According to RPBE, Si-site Ru at the (101) twin boundary in NiSi (MnP structure type) (one solute per 1.01 nm² of boundary area) (remark: not checked against measurements; may depend strongly on the coverage; the solute relaxes over 1 Å off that site) has an energy of the solute at its most stable segregation site minus that on a substitutional site in bulk NiSi of -1.18 eV.